Calculated properties

1. Mg3TiNi4 (110) surface [P4/mmm], 10.5 Å film: HSE06 workfunction 4.0 eV
2. Pd2NiSb6 (11-20) surface [P-31m], 13.2 Å film: r²SCAN+rVV10 workfunction 4.7 eV
3. MgYPt4Al2, (11-20)-oriented film, about 9 Å thick (on the ordered crystal's own axes), with Zn for the outermost Mg: PBEsol DOS near E_F (about ±0.2 eV) 0.448 states/eV per atom
4. TaMoN2 [P-3m1], (11-20) surface, 5.7 Å film: PBEsol DOS near E_F (about ±0.2 eV) 0.512 states/eV per atom